Computed values

Q: What does r2SCAN molecular dynamics give for one impact of a neutral 25 eV Ar atom on H/Si(111) with one H atop every surface Si atom (θ$_i$ = 0°, b = 1.72 Å from H at +1.5 Å and 1.72 Å from Si at 0 Å relative to the top, T$_{slab}$ = 0 K, depth positive below the host's top atom and negative above) (remark: one trajectory, not a mean)?
A: The E$_{kin}$ of the slab at 39.7 fs is 2.50 eV, the E$_{kin}$ of the slab at 47.6 fs is 3.01 eV, the E$_{kin}$ of the slab at 75.4 fs is 4.56 eV, the E$_{kin}$ of the slab at 205.8 fs is 6.46 eV, the E$_{kin}$ of the slab at 369.1 fs is 5.38 eV and the E$_{kin}$ of the slab at 532.1 fs is 4.80 eV.

Q: What does DFT (r2SCAN) give for an O atom (bonded to 1 In and 3 Zn; 3.78 Å from the defect) at interstitial H (charge +1; as a hydroxyl; nearest metals In at 2.6 Å, Ga at 2.7 Å, In at 2.7 Å, In at 3.3 Å and In at 3.4 Å) in amorphous mixed oxide of indium, gallium and zinc in the atomic proportions 10:1:1 (remark: not checked against measurements; a learned potential made the glass; includes a lasting rearrangement of the glass; without the cell's charged background, about 0.2 eV higher per unit of positive charge; with the core hole its sign may differ)?
A: The initial-state ΔBE(O 1s) vs. the O mean in the defect-free film is -0.19 eV and the defect-induced initial-state shift in the O 1s binding energy of the same atom is -0.08 eV.

Q: What does r2SCAN+rVV10 give for an isolated Os adatom on Fe(100) (remark: this method missed its lab check on barriers)?
A: The adatom migration barrier for hopping in the most favourable direction is 1.385 eV and the E$_a$ for exchange with a surface atom is 0.898 eV.

Q: What does DD-PBE0 on HSE06 geometries give for vanadium (V, which isn't a vacancy) on Hf's site in HfSiO4 [I41/amd] (charge -2, spin 3/2, about C2v symmetry)?
A: The spin population summed over all Hf atoms is 0.01 electrons, the spin population summed over all O atoms is 0.23 electrons, the spin population summed over all Si atoms is 0.02 electrons and the spin population summed over all V atoms is 2.73 electrons.

Task: estimate the ωB97M-V//ωB97X-D3(BJ) result for the gas-phase protolysis NbH3Cp2 + HCl → NbH2Cp2Cl + H2 (remark: this method missed its lab check on activation energies).
Answer: enthalpy of activation at 298 K (singlet pathway, from separated reactants) 65.5 kJ mol⁻¹

Q: What does DFT (LDA) give for PtSSe on HfS$_2$ with the S plane at the interface (S-Pt-Se upward), sliding from AbC AbC to AbC BcA stacking (atomic planes listed from the bottom, A/B/C for anions, layers strained to share one in-plane unit cell) (remark: not checked against measurements; the LDA lacks long-range dispersion)?
A: The interlayer binding energy (AbC AbC stacking) is 14.24 meV Å⁻².

Q: What does ωB97X-D3(BJ) give for the gas-phase oxidative addition Ru(tmm)(CO)2 + H2S → RuH(tmm)(SH)(CO)2 (tmm: trimethylenemethane)?
A: The Hirshfeld stockholder charge of the first reactant's ruthenium atom is 0.34 e, the second reactant's reacting S–H bond length is 1.34 Å, the Mayer bond order of the reacting S-H bond in the second reactant is 0.99 and the Hirshfeld charge on S in the second reactant is -0.13 e.

Q: What does r2SCAN+rVV10 give for initially bare Nb(110), after adsorbing 19.6 S per nm² (0.92 nm² cell) (remark: a rebuilt layer, which a real surface needn't reach)?
A: The mean Bader charge before the modification, lifted surface Nb bonded to 4 S of the added atoms is -0.10 e, the post-modification mean Bader charge, lifted surface Nb bonded to 4 added S is 0.89 e, the average length of the intact Nb–Nb back bonds before surface modification, for a lifted surface Nb that binds 4 added S is 2.837 Å and the post-modification mean bond distance of intact back bonds to Nb for lifted surface Nb coordinated by 4 added S is 3.196 Å.